Computed values

Crystal	Symmetry	Functional	Remark	Result
intermetallic RuCu4Ni4	I4/mmm, tetragonal	DFT-r2SCAN	-	elastic stiffness constant C13 164.5 GPa; elastic stiffness constant C33 254.1 GPa; elastic stiffness constant C44 110.8 GPa; maximum local spin moment 1.616 Bohr magnetons; mixing enthalpy with respect to I4/mmm RuNi8 and I4/mmm RuCu8 49.10 meV/atom; polycrystalline Poisson's ratio ν (Hill average) 0.333
intermetallic Ti2MnIn	P4/mmm, tetragonal	DFT-PBEsol	-	elastic stiffness constant C13 116.3 GPa; elastic stiffness constant C33 127.9 GPa; elastic stiffness constant C44 61.64 GPa; polycrystalline Poisson's ratio ν (Hill average) 0.323; longitudinal sound velocity v_l (polycrystalline) 5.373 km/s; isotropic aggregate V_S 2.746 km/s
intermetallic Fe5Pt2Pd2Ni	P4mm, tetragonal	DFT-PBEsol	-	elastic stiffness constant C13 160.0 GPa; elastic stiffness constant C33 308.5 GPa; elastic stiffness constant C44 122.8 GPa; maximum local spin moment 2.920 Bohr magnetons; polycrystalline Poisson's ratio ν (Hill average) 0.296; longitudinal sound velocity v_l (polycrystalline) 5.345 km/s
Rb2CdF2Cl2	I4/mmm	DFT-PBEsol	-	elastic stiffness constant C13 11.04 GPa; elastic stiffness constant C33 39.90 GPa; elastic stiffness constant C44 6.12 GPa; polycrystalline Poisson's ratio ν (Hill average) 0.301; longitudinal sound velocity v_l (polycrystalline) 3.307 km/s; isotropic aggregate V_S 1.765 km/s
silver copper manganese selenide (AgCu2MnSe4)	I-42m, tetragonal	DFT-PBEsol	-	elastic stiffness constant C13 64.15 GPa; elastic stiffness constant C33 73.45 GPa; elastic stiffness constant C44 13.01 GPa; maximum local spin moment 2.596 Bohr magnetons; polycrystalline Poisson's ratio ν (Hill average) 0.422
intermetallic Ir4CoAl5	P4/mmm, tetragonal	DFT-r2SCAN	-	elastic stiffness constant C13 162.7 GPa; elastic stiffness constant C33 349.4 GPa; elastic stiffness constant C44 145.5 GPa; maximum local spin moment 0.794 Bohr magnetons; polycrystalline Poisson's ratio ν (Hill average) 0.261; longitudinal sound velocity v_l (polycrystalline) 5.797 km/s
strontium bismuth iodide (Sr2BiI)	R-3m, rhombohedral	DFT-PBEsol	-	elastic stiffness constant C13 15.21 GPa; elastic stiffness constant C33 29.27 GPa; elastic stiffness constant C44 14.84 GPa; polycrystalline Poisson's ratio ν (Hill average) 0.255; longitudinal sound velocity v_l (polycrystalline) 2.751 km/s; isotropic aggregate V_S 1.577 km/s
SbScSe3	R3m, rhombohedral	rev-vdW-DF2	-	elastic stiffness constant C13 17.81 GPa; elastic stiffness constant C33 51.48 GPa; elastic stiffness constant C44 18.94 GPa; polycrystalline Poisson's ratio ν (Hill average) 0.243
zirconium titanium chromium nitride (Zr2Ti2CrN5)	I4/mmm, tetragonal	DFT-PBEsol	-	elastic stiffness constant C13 114.2 GPa; elastic stiffness constant C33 562.1 GPa; elastic stiffness constant C44 130.2 GPa; maximum local spin moment 2.300 Bohr magnetons; polycrystalline Poisson's ratio ν (Hill average) 0.238; longitudinal sound velocity v_l (polycrystalline) 8.704 km/s
iron germanide (Fe3Ge2)	R-3m, rhombohedral	DFT-PBEsol	-	elastic stiffness constant C13 81.82 GPa; elastic stiffness constant C33 264.2 GPa; elastic stiffness constant C44 68.79 GPa; maximum local spin moment 1.704 Bohr magnetons; polycrystalline Poisson's ratio ν (Hill average) 0.288; longitudinal sound velocity v_l (polycrystalline) 5.907 km/s
CoPt2Pd2	I4/mmm	DFT-PBEsol	-	elastic stiffness constant C13 183.4 GPa; elastic stiffness constant C33 314.9 GPa; elastic stiffness constant C44 107.5 GPa; maximum local spin moment 2.016 Bohr magnetons; polycrystalline Poisson's ratio ν (Hill average) 0.326; longitudinal sound velocity v_l (polycrystalline) 4.799 km/s
CsFI	I4/mmm, tetragonal	PBEsol+D3	-	elastic stiffness constant C13 13.88 GPa; elastic stiffness constant C33 65.08 GPa; elastic stiffness constant C44 2.22 GPa; polycrystalline Poisson's ratio ν (Hill average) 0.359; longitudinal sound velocity v_l (polycrystalline) 2.448 km/s; isotropic aggregate V_S 1.149 km/s
Ru7Co	P-6m2	DFT-r2SCAN	-	elastic stiffness constant C13 168.8 GPa; elastic stiffness constant C33 610.5 GPa; elastic stiffness constant C44 163.5 GPa; maximum local spin moment 1.784 Bohr magnetons; polycrystalline Poisson's ratio ν (Hill average) 0.256; longitudinal sound velocity v_l (polycrystalline) 6.800 km/s
intermetallic NbFe4Pt5	P4/mmm, tetragonal	DFT-PBEsol	-	elastic stiffness constant C13 179.8 GPa; elastic stiffness constant C33 351.5 GPa; elastic stiffness constant C44 136.2 GPa; maximum local spin moment 2.936 Bohr magnetons; polycrystalline Poisson's ratio ν (Hill average) 0.297; longitudinal sound velocity v_l (polycrystalline) 4.941 km/s
intermetallic Fe2Ir3Zn	P4/mmm, tetragonal	DFT-PBEsol	-	elastic stiffness constant C13 198.0 GPa; elastic stiffness constant C33 359.9 GPa; elastic stiffness constant C44 144.3 GPa; maximum local spin moment 1.760 Bohr magnetons; polycrystalline Poisson's ratio ν (Hill average) 0.283; longitudinal sound velocity v_l (polycrystalline) 5.176 km/s
Zn2SiO4 (zinc silicate)	I-42m, tetragonal	BEEF-vdW	-	elastic stiffness constant C13 88.60 GPa; elastic stiffness constant C33 125.1 GPa; elastic stiffness constant C44 57.78 GPa; polycrystalline Poisson's ratio ν (Hill average) 0.333; longitudinal sound velocity v_l (polycrystalline) 6.058 km/s; isotropic aggregate V_S 3.033 km/s
intermetallic V2FePt6	P-62m, hexagonal	DFT-PBEsol	not the ground state	elastic stiffness constant C13 162.3 GPa; elastic stiffness constant C33 471.3 GPa; elastic stiffness constant C44 68.33 GPa; maximum local spin moment 2.793 Bohr magnetons; polycrystalline Poisson's ratio ν (Hill average) 0.337; longitudinal sound velocity v_l (polycrystalline) 4.745 km/s
MgSe4Te2Zn5	P31m, trigonal	DFT-PBEsol	-	elastic stiffness constant C13 33.84 GPa; elastic stiffness constant C33 104.2 GPa; elastic stiffness constant C44 19.28 GPa; polycrystalline Poisson's ratio ν (Hill average) 0.318; longitudinal sound velocity v_l (polycrystalline) 4.116 km/s; isotropic aggregate V_S 2.128 km/s
intermetallic Cr4Fe5	I4/mmm, tetragonal	DFT-PBEsol	-	elastic stiffness constant C13 178.2 GPa; elastic stiffness constant C33 377.6 GPa; elastic stiffness constant C44 131.6 GPa; maximum local spin moment 2.069 Bohr magnetons; polycrystalline Poisson's ratio ν (Hill average) 0.298; longitudinal sound velocity v_l (polycrystalline) 6.871 km/s
CCrN2Ti2	I4mm, tetragonal	DFT-PBEsol	not the ground state	elastic stiffness constant C13 117.7 GPa; elastic stiffness constant C33 623.0 GPa; elastic stiffness constant C44 159.3 GPa; maximum local spin moment 2.004 Bohr magnetons; polycrystalline Poisson's ratio ν (Hill average) 0.220
intermetallic PtNi8	I4/mmm, tetragonal	DFT-r2SCAN	-	elastic stiffness constant C13 177.3 GPa; elastic stiffness constant C33 309.1 GPa; elastic stiffness constant C44 136.0 GPa; maximum local spin moment 0.846 Bohr magnetons; polycrystalline Poisson's ratio ν (Hill average) 0.301; longitudinal sound velocity v_l (polycrystalline) 5.702 km/s
tantalum vanadium germanide (TaVGe)	P-62m, hexagonal	DFT-r2SCAN	-	elastic stiffness constant C13 137.9 GPa; elastic stiffness constant C33 282.8 GPa; elastic stiffness constant C44 133.1 GPa; maximum local spin moment 1.357 Bohr magnetons; polycrystalline Poisson's ratio ν (Hill average) 0.266; longitudinal sound velocity v_l (polycrystalline) 5.528 km/s
intermetallic BaCuZn2	R-3m, rhombohedral	DFT-PBEsol	-	elastic stiffness constant C13 19.50 GPa; elastic stiffness constant C33 75.59 GPa; elastic stiffness constant C44 5.89 GPa; polycrystalline Poisson's ratio ν (Hill average) 0.347
Na2CdSiSe4	I-4	DFT-PBEsol	-	elastic stiffness constant C13 26.20 GPa; elastic stiffness constant C33 22.64 GPa; elastic stiffness constant C44 13.64 GPa; polycrystalline Poisson's ratio ν (Hill average) 0.386; longitudinal sound velocity v_l (polycrystalline) 3.012 km/s; isotropic aggregate V_S 1.297 km/s